DFT results

trigonal Ga7Y2 in P-3m1, trigonal by r2SCAN => mean Bader charge (Y) 1.57 e, mean Bader charge (Ga) -0.45 e
Pd7Al2Si2 in Imm2 by r2SCAN => mean Bader charge (Pd) -0.77 e, mean Bader charge (Al) 1.87 e, mean Bader charge (Si) 0.83 e
orthorhombic KNaS3Sn in Cmcm, orthorhombic by r2SCAN+rVV10 => mean Bader charge (K) 0.84 e, mean Bader charge (Na) 0.86 e, mean Bader charge (Sn) 1.49 e, mean Bader charge (S) -1.06 e
La3Ag2Zn2 in Immm by r2SCAN => mean Bader charge (La) 1.20 e, mean Bader charge (Ag) -1.19 e, mean Bader charge (Zn) -0.61 e
rhombohedral CrMn2Te6V in R3, rhombohedral by r2SCAN+rVV10 => mean Bader charge (Mn) 0.93 e, mean Bader charge (Cr) 0.99 e, mean Bader charge (V) 1.12 e, mean Bader charge (Te) -0.66 e
monoclinic GeNi2S3 in Cc, monoclinic by r2SCAN => mean Bader charge (Ni) 0.50 e, mean Bader charge (Ge) 1.15 e, mean Bader charge (S) -0.72 e
tetragonal Cs2F5HfKO in I4mm, tetragonal by r2SCAN => mean Bader charge (Cs) 0.91 e, mean Bader charge (K) 0.89 e, mean Bader charge (Hf) 2.75 e, mean Bader charge (O) -1.32 e, mean Bader charge (F) -0.82 e
La2YCuS5 in Pnma by r2SCAN => mean Bader charge (La) 1.92 e, mean Bader charge (Y) 2.02 e, mean Bader charge (Cu) 0.48 e, mean Bader charge (S) -1.27 e
orthorhombic CFeLa2 in Immm, orthorhombic by r2SCAN+rVV10 => mean Bader charge (La) 1.01 e, mean Bader charge (Fe) -0.28 e, mean Bader charge (C) -1.74 e
monoclinic FMoNb15O40 in C2, monoclinic by r2SCAN => mean Bader charge (Nb) 2.91 e, mean Bader charge (Mo) 2.77 e, mean Bader charge (O) -1.14 e, mean Bader charge (F) -0.71 e
orthorhombic Ge3IrY4 in Pmm2, orthorhombic by r2SCAN => mean Bader charge (Y) 1.60 e, mean Bader charge (Ir) -2.10 e, mean Bader charge (Ge) -1.43 e
monoclinic GeHfNa2Se4 in P2/m, monoclinic by r2SCAN => mean Bader charge (Na) 0.86 e, mean Bader charge (Hf) 2.10 e, mean Bader charge (Ge) 0.80 e, mean Bader charge (Se) -1.15 e
monoclinic C3Ge3Nb4Zr2 in C2/c, monoclinic by r2SCAN => mean Bader charge (Zr) 1.69 e, mean Bader charge (Nb) 1.35 e, mean Bader charge (Ge) -0.98 e, mean Bader charge (C) -1.94 e
sillimanite (Al2O5Si) by r2SCAN => mean Bader charge (Al) 2.59 e, mean Bader charge (Si) 3.33 e, mean Bader charge (O) -1.70 e
Ga2Al2GeO8 in C2/m by r2SCAN => mean Bader charge (Ga) 1.95 e, mean Bader charge (Al) 2.59 e, mean Bader charge (Ge) 2.56 e, mean Bader charge (O) -1.46 e
monoclinic CaSc2Se4 in P2/m, monoclinic by r2SCAN+rVV10 => mean Bader charge (Ca) 1.50 e, mean Bader charge (Sc) 1.81 e, mean Bader charge (Se) -1.28 e
tetragonal InP2Pt7 in I4/mmm, tetragonal by r2SCAN => mean Bader charge (Pt) -0.26 e, mean Bader charge (In) 1.15 e, mean Bader charge (P) 0.34 e
orthorhombic AuBa2Sn3 in Fmmm, orthorhombic by r2SCAN => mean Bader charge (Ba) 1.31 e, mean Bader charge (Au) -1.02 e, mean Bader charge (Sn) -0.53 e
orthorhombic Ga3PdSr in Cmcm, orthorhombic by r2SCAN => mean Bader charge (Sr) 1.38 e, mean Bader charge (Pd) -0.92 e, mean Bader charge (Ga) -0.15 e
tetragonal NbPd9Sc2 in P4/mmm, tetragonal by r2SCAN => mean Bader charge (Sc) 1.66 e, mean Bader charge (Nb) 1.52 e, mean Bader charge (Pd) -0.54 e
Au4GeP10 in R3m by r2SCAN => mean Bader charge (Au) -0.17 e, mean Bader charge (Ge) 0.64 e, mean Bader charge (P) 0.00 e
monoclinic MnNa2NpTe4 in P2/m, monoclinic by r2SCAN+rVV10 => mean Bader charge (Na) 0.85 e, mean Bader charge (Mn) 1.04 e, mean Bader charge (Np) 1.67 e, mean Bader charge (Te) -1.10 e
orthorhombic CdMgO2 in Pmmn, orthorhombic by r2SCAN => mean Bader charge (Mg) 1.75 e, mean Bader charge (Cd) 1.23 e, mean Bader charge (O) -1.49 e
tetragonal DyIn5Rh in P4/mmm, tetragonal by r2SCAN => mean Bader charge (Dy) 1.36 e, mean Bader charge (Rh) -0.99 e, mean Bader charge (In) -0.08 e
orthorhombic GaMg14Sn in Amm2, orthorhombic by r2SCAN => mean Bader charge (Ga) -1.95 e, mean Bader charge (Sn) -2.63 e
Ti2GeSi3 in Pmmn by r2SCAN => mean Bader charge (Ti) 1.27 e, mean Bader charge (Ge) -0.88 e, mean Bader charge (Si) -0.55 e
NiZrBr6 in P-31m by r2SCAN+U+rVV10 => mean Bader charge (Ni) 0.97 e, mean Bader charge (Zr) 2.26 e, mean Bader charge (Br) -0.54 e
Sc2RuAl3 in P63/mmc by r2SCAN => mean Bader charge (Sc) 1.48 e, mean Bader charge (Ru) -3.97 e, mean Bader charge (Al) 0.34 e
orthorhombic Au5Ba2Bi3 in Ibam, orthorhombic by r2SCAN+rVV10 => mean Bader charge (Ba) 1.36 e, mean Bader charge (Au) -0.64 e, mean Bader charge (Bi) 0.16 e
kaliochalcite (Cu2H3KO10S2) by r2SCAN+U => mean Bader charge (K) 0.89 e, mean Bader charge (Cu) 1.33 e, mean Bader charge (H) 0.65 e, mean Bader charge (S) 4.08 e, mean Bader charge (O) -1.37 e
Fe6GaSi in P4/mmm by r2SCAN => mean Bader charge (Fe) 0.07 e, mean Bader charge (Ga) -0.10 e, mean Bader charge (Si) -0.35 e
rhombohedral Ag2FePd4 in R-3m, rhombohedral by r2SCAN => mean Bader charge (Fe) 0.58 e, mean Bader charge (Pd) -0.19 e, mean Bader charge (Ag) 0.09 e